Simulation summary

Crystal; Space group; Case; Functional; Calculated minimum vertical band gap [eV]
hexagonal Ge3Si3N8; P-6, no. 174; uniaxial strain ε = -3% along [11-20]; HSE06@PBE; 4.846